First-principles data

We ran r2SCAN on r2SCAN+rVV10 geometries on a C atom (in C5HF6O2; bonded to O and 2 C; one of 2 alike) of reacted hexafluoroacetylacetone (enol) (split into C5HF6O2 (on In) and H (on O)) on fluorinated bixbyite In2O3(111) slab with 3.4 bridge-site F atoms per nm² of surface (at a coverage of 0.56/nm²) (remark: other products may be lower; less sure, as electrons probably drifted into a level that the hole pulls down) and found that its Bader charge of C (with the core hole, counting its charge) is -0.31 e and its adsorbate's gain of Bader electrons with the core hole (which overstates the charge transfer) is 0.25.
When C on O's site next to Li on Ga's site in beta-Ga2O3 [C2/m] (charge +2, on the O site with 3 Ga at 1.84 to 1.94 Å, the O site with 4 Ga at 1.87 to 2.07 Å and the Ga site with 6 O at 1.94 to 2.08 Å, atom: C with 2 O at 1.29 to 1.30 Å, 1 Ga at 2.12 Å and 1 Li at 2.39 Å, part of the defect) is calculated with r²SCAN, the Bader charge of C (ground state) is 1.29 e.
When a C atom (bonded to N and 3 C) of intact adsorbed tBuNHNH2 on bare (111)-oriented copper surface (at a coverage of 1.14/nm²) is calculated with r2SCAN on r2SCAN+rVV10 geometries (remark: the hole is probably overscreened in this small cell), the Bader charge of C (with the core hole, counting its charge) is -0.73 e and the adsorbate's gain of Bader electrons with the core hole (which overstates the charge transfer) is 0.41.
When a C atom (in C6H8N, which has no bond to the surface; bonded to 2 C and N) of reacted aniline (turned into C6H8N (with H from the slab, with no bond to the surface)) on (0001) face of GaN with three quarters of its outermost gallium atoms bound to OH and the remainder to H2O (at a coverage of 0.95/nm²) is calculated with r2SCAN on r2SCAN+rVV10 geometries (remark: the slab has an unscreened polarization field; the surface is metastable, as it has a lower form; other products may be lower), the Bader charge of C (ground state) is 0.31 e, the Bader charge of C (with the core hole, counting its charge) is -0.88 e and the adsorbate's gain of Bader electrons with the core hole (which overstates the charge transfer) is 0.10.
We ran r2SCAN on r2SCAN+rVV10 geometries on a C atom (bonded to O and Mo, and to O of the surface) of intact adsorbed Mo(CO)6 on hydroxylated w-ZnO(0001) with a bridging OH coverage of 5.6 nm⁻² (at a coverage of 0.92/nm²) (remark: the slab has an unscreened polarization field; a bond of the surface opens) and found that its Bader charge of C (ground state) is 1.28 e.
When a C atom (bonded to 2 H, N and C; C-N 1.46 Å, C-C 1.53 Å; one of 3 alike) of intact adsorbed Hf(NEtMe)4 on F-terminated α-cristobalite SiO2(101) (4.9 F/nm²) (at a coverage of 0.61/nm²) is calculated with r2SCAN on r2SCAN+rVV10 geometries, the Bader charge of C (ground state) is 0.41 e, the Bader charge of C (with the core hole, counting its charge) is -0.74 e and the adsorbate's gain of Bader electrons with the core hole (which overstates the charge transfer) is 0.07.
We ran r2SCAN on r2SCAN+rVV10 geometries on a C atom (bonded to 3 H and N; one of 3 alike) of intact adsorbed AlH3(NMe3) on bare (110)-oriented molybdenum surface (at a coverage of 0.89/nm²) (remark: at best metastable, as a reacted form is lower) and found that its Bader charge of C (ground state) is 0.29 e.
When a C atom (bonded to 3 H and C; one of 2 alike) of intact adsorbed acetylacetone (enol) on bare amorphous Al2O3 (coverage 0.90 per nm²) is calculated with r2SCAN on r2SCAN+rVV10 geometries (remark: one small patch, and a learned potential made the glass; at best metastable, as a reacted form is lower), the Bader charge of C (ground state) is 0.05 e, the Bader charge of C (with the core hole, counting its charge) is -1.09 e, the adsorbate's gain of Bader electrons with the core hole (which overstates the charge transfer) is 0.10 and the range of the initial-state C 1s shifts over the like atoms (highest less lowest) is 0.06 eV.